DFT results

rhombohedral ordered Fe3Sn0.5Si0.5 in R-3m was studied in BEEF-vdW, where its magnetic moment equals 1.36 Bohr magnetons per atom.
Within SevenNet-0 (machine-learned potential), tetragonal MoRh6Sn in P4/mmm (+2% biaxial strain in the (001) plane) is found to have a strain energy Es of 7.350 meV per atom and an average in-plane normal stress (+ tensile, − compressive) of 3.755 GPa.
rhombohedral ordered Na0.25Li0.75AuBr2 in R-3m was studied in r²SCAN, where its theoretical lowest direct band-gap energy E_dir equals 3.080 eV.
Within LDA, rhombohedral RuMoN2 in R-3m is found to have a mean density of states in a window of roughly ±0.2 eV centred on EF of 0.706 states/eV per atom and an average Fermi velocity of 4.657 10⁵ m/s.
Within TASK, orthorhombic SnO in Pmn2_1 (+1.8% shear strain between [001] and [010]) (remark: doubtful: the differences between the cells may be largely numerical noise or rounding) is found to have a conduction-band effective mass of 0.38 mₑ.
Within r²SCAN, rhombohedral ordered Sn0.75Ge0.25Se in R3m is found to have a theoretical band gap Eg of 0.23 eV.
rhombohedral LiTaO2 in R3m was studied in SevenNet-l3i5 (machine-learned potential), where its enthalpy of formation equals -2.28 eV atom⁻¹.
Within SCAN+rVV10, tetragonal AgAlPbSe4 in I-4 is found to have a directionally averaged hole effective mass (harmonic mean) of 0.273 mₑ.
CaCd2P2 in P-3m1 (-1% biaxial strain in the (0001) plane) was studied in PET-MAD-S 1.6 (machine-learned potential), where its strain energy Es equals 1.940 meV per atom and its average in-plane normal stress (+ tensile, − compressive) equals -1.406 GPa.
Within LDA, trigonal V2Os in P-3m1 (remark: doubtful: it includes the strain energy of another functional's geometry) is found to have an enthalpy of formation of -0.29 eV atom⁻¹.
Within MEAM (force field), Co4Pd in I4/mmm is found to have a softest optical mode frequency at q = 0 (negative if unstable) of 113.9 cm⁻¹.
Within r²SCAN, tetragonal Lu6Cu2ZnAg3 in I4mm is found to have an elastic tensor component C33 of 115.9 GPa, an elastic tensor component C44 of 46.05 GPa, a Poisson's ratio from the Hill-averaged bulk and shear moduli of 0.313, a longitudinal acoustic velocity (polycrystalline average) of 3.509 km s⁻¹, a transverse sound velocity vt of the polycrystalline aggregate of 1.831 km s⁻¹ and a Debye characteristic temperature from elastic data of 221.5 K.
trigonal CaS2 in P-3m1 was studied in rev-vdW-DF2, where its enthalpy of formation equals -0.86 eV atom⁻¹.
Within SCAN+rVV10, triclinic PN2Cl5 in P1 (remark: doubtful) is found to have a directionally averaged hole effective mass (harmonic mean) of 4.923 mₑ.
Cs2BaIrO4 in I-4m2 was studied in r²SCAN0 (remark: not the ground state), where its theoretical band gap Eg equals 3.51 eV.
monoclinic Co2Se3 in P2_1/m (-0.5% uniaxial strain along [001]) was studied in vdW-DF2, where its mean density of states in a window of roughly ±0.2 eV centred on EF equals 0.544 states/eV per atom.
Within PBEsol+DMFT, Mo2V2STe7 in P3m1 is found to have a largest screened d-shell local moment in the paramagnetic phase of 0.752 μB, a largest instantaneous d-shell magnetic moment of 1.994 μB and a QP mass enhancement of 1.641.
orthorhombic Cu2TiSe2Te in Imm2 (-1.5% biaxial strain in the (001) plane) was studied in SCAN+rVV10, where its conduction-band effective mass equals 1.05 mₑ.
tetragonal CsLi2Cl3 in P-4m2 was studied in MN12-SX (remark: doubtful), where its directionally averaged hole effective mass (harmonic mean) equals 2.138 mₑ.
Within PET-OMat-S (machine-learned potential), trigonal Cd2Hg4S3Se3 in P3m1 is found to have a mean atomic volume of 28.6 Å^3/atom.
monoclinic Al3GaBP5 in Cm (+1% uniaxial strain along [001]) was studied in HSE06, where its theoretical band gap Eg equals 1.79 eV.
Within PET-MAD-S 1.6 (machine-learned potential), monoclinic Ca2Au2Ag3 in C2/m is found to have an enthalpy of formation of -0.45 eV atom⁻¹.
Within r²SCAN, rhombohedral Al4ZrTi2O12 in R-3 (+3% uniaxial strain along [11-20]) is found to have a strain energy Es of 8.324 meV per atom and an applied uniaxial stress (σ > 0 for tension) of 9.311 GPa.
Within PBEsol, orthorhombic TaMo2 in Cmmm is found to have a mean density of states in a window of roughly ±0.2 eV centred on EF of 0.492 states/eV per atom.